[PBEsol] InGa2AsSb2 (P3m1), (11-20) surface plane, 8.6 Å film: ionization energy = 4.67 eV
[WC] SnGeSeTe (R3m), (11-20) surface, 8.4 Å film: ionization energy = 4.65 eV
[r2SCAN+D3(BJ)] ordered Zr0.5Ti0.5O2 (Pmma), (100) surface plane, 5.8 Å film: ionization energy = 6.70 eV
[PBE] anatase HfO2 (I41/amd), (100) surface, 6.0 Å film: ionization energy = 6.45 eV